Simulation summary

1. mono-H-terminated Si(100)-(2×1) (one H bonded to each dimer atom), etch step (*Si)2Si(OH)2 + HF(g) → (*Si)SiF(OH)2 + *SiH (HF breaking the Si-Si back bond; once the site has reacted with 1 H2O), surface unit cell of 1.18 nm²: rev-vdW-DF2//r²SCAN+rVV10 (remark: not checked against measurements) adsorption energy of the unreacted molecule (negative = exothermic) -0.40 eV, E(product) − E(separated reactants) -1.14 eV
2. amorphous SiO<sub>2</sub> surface with an OH density of 4.1 nm⁻², etch step (*O)2SiF(OH) + HF(g) → (*O)SiF2(OH) + *OH (HF breaking the Si-O back bond), initial first coordination shell of one Si: F at 1.59 Å and O at 1.59, 1.61, 1.63 Å, in-plane cell area 1.45 nm²: ωB97M-V//r²SCAN+rVV10 (remark: not checked against measurements; one patch of a glass that a learned potential made; one site of one small amorphous model; the reference surface relaxed to a lower form; the surface is metastable, as it has a lower form) adsorption energy of the unreacted molecule (negative = exothermic) -0.72 eV, E(product) − E(separated reactants) -0.38 eV, product energy relative to the isolated reactants, at the most favourable site found -0.69 eV